Calculated properties

We ran HSE06 on r2SCAN geometries on an In atom (bonded to 5 O; to 6 O without the defect; 2.37 Å from the defect) at an O vacancy holding one H (charge -1; as H on metal; the missing O was bonded to 2 Ga and 1 Zn; nearest metals In at 2.0 Å, In at 2.1 Å, In at 2.4 Å, Ga at 2.8 Å and Ga at 3.5 Å) in InGaZnO$_4$ in the amorphous phase (remark: such values missed their lab check, which had only other elements; a learned potential made the glass; it may ionize in a larger cell; metals trap two of the electrons, and in HSE06 such forms are almost never as stable as charge +1) and found that its ¹¹⁵In nuclear quadrupole coupling constant (C_Q) is -365 MHz.